[DFT (r2SCAN)] ScTi (P4/mmm): net spin moment = 0.00 Bohr magnetons per atom
[PET-MAD corrected by r2SCAN, by classical dynamics] CsLi2(OH)3 (P2_1/m, #11) (remark: an upper limit): log10 of the Li tracer diffusion coefficient (or its upper bound) at 600 K with 2% Li vacancies, from MD with a DFT-corrected potential = -6.96 cm²/s, log₁₀ σ_Li (ionic, 600 K, 2% of Li sites vacant, value or upper limit) = -2.24 log₁₀ of S/cm
[DFT (r2SCAN)] (0001)-oriented Lu5Ir3 surface (P6_3/mcm, #193): surface energy = 1.15 J/m2
[DFT (PBEsol)] −1.5%-strained (111)-oriented diamond with a mixed 2:1 hydrogen/bromine termination (remark: counted from the hydrogen-terminated face): induced surface stress Δσ_s = -0.949 N/m
[r2SCAN+rVV10] Cs2Ru3Rh3P5 (Imm2, #44): formation energy = -0.74 eV/atom
[DFT (r2SCAN)] NaSrBi (P4/nmm, #129): volume per atom = 34.0 Å³/atom
[hybrid DFT (HSE06)] RaWS4 (I-4, #82): calculated band gap = 2.53 eV
[PBEsol] AlN: AlN with 5 N added, in charge state +2, structure 3a97b6: E − E_start = -1.03 eV